Calculations on Cu3SbS4 in #215 (in the Cu3AsS4 lattice) with r²SCAN yield an average nearest-neighbor distance of 2.258 Å and an average of the 4 shortest interatomic distances from the Sb site of 2.408 Å. With PBEsol, we obtain for Ga3InP2Sb2 in #35 a VRH shear modulus G of 33.36 GPa, a Hill Young's modulus EH of 84.52 GPa, a ν_VRH of 0.267, a theoretical Vickers hardness (Hv, empirical model) of 5.038 GPa, a polycrystalline longitudinal sound velocity of 4.521 km s⁻¹ and a vt (polycrystal) of 2.550 km s⁻¹.